Formula; Symmetry; Theory; Result
La8Sc2In; C2/m; DFT (r2SCAN); elastic constant (C46) -0.4 GPa
Hf2Ni3CuGa2; #156; DFT (r2SCAN); "elastic constant (C11) 290 GPa; elastic constant (C12) 123 GPa; elastic constant (C13) 95.9 GPa; elastic constant (C33) 290 GPa; elastic constant (C44) 78.5 GPa; elastic constant (C14) 1.3 GPa"